## wurtzite GaN (P63mc), interstitial Rh, charge +3, atom: N with 4 Ga at 2.01 to 2.05 Å and 1 Rh at 2.21 Å, 2.2 Å from the defect
r2SCAN ΔSCF results
remark: such values missed their lab check
ΔEB(N 1s) relative to the perfect crystal: 1.71 eV
initial-state component of the nitrogen 1s XPS chemical shift, referenced to the defect-free host: 2.08 eV
ΔEB(N 1s) due to final-state effects (vs. the pristine host): -0.37 eV

## reaction Ti(N(CH₃)₂)4(g) + 6 SiH₂I₂(g) → TiSi₂(s) + 4 SiHI₃(g) + 4 CH₃NCH₂(g) + 6 H₂(g)
r2SCAN+rVV10//rev-vdW-DF2 results
remark: this method missed its lab check, putting depositions too far uphill
reaction energy from total electronic energies: 5.26 eV
reaction free energy ΔG(T = 200 °C, pi = 1 bar for each gas): 0.41 eV
reaction free energy ΔG(T = 300 °C, pi = 1 bar for each gas): -0.43 eV
reaction free energy ΔG(T = 400 °C, pi = 1 bar for each gas): -1.30 eV